compound  space group  case  functional  remark  result
Ag5Sn intermetallic  P-62m, no. 189  +2% biaxial strain in the (0001) plane  r2SCAN+D3(BJ)  doubtful  strain energy 7.524 meV atom⁻¹
gallium(III) arsenide  -  +4.5% shear strain between [001] and [110]  PET-OMAD-S (machine-learned potential)  -  strain energy 7.152 meV atom⁻¹; τ_shear 2.226 GPa
ordered MgS0.2Se0.2Te0.6  R3m, no. 160  +1.6% uniaxial strain along [0001], other dimensions held  PBEsol  -  strain energy 1.611 meV atom⁻¹; stress along the uniaxial loading direction (positive for tension) 1.089 GPa
chalcostibite CuSbS2  Pnma  -2.4% biaxial strain in the (001) plane, other dimensions held  PBEsol  -  strain energy 11.22 meV atom⁻¹; mean biaxial stress (tension positive) -3.981 GPa